r2SCAN meta-GGA run on ZnSe (F-43m), 30° Shockley partial, Burgers vector 1/6⟨112⟩, line along ⟨110⟩, glide plane (111), core structure: glide set, unreconstructed, dipole array with cores 19 Å apart (remark: not checked against measurements) finished: shortest Zn-Se bond (at the Se core) = 2.36 Å, longest Zn-Se bond (at the Se core) = 2.64 Å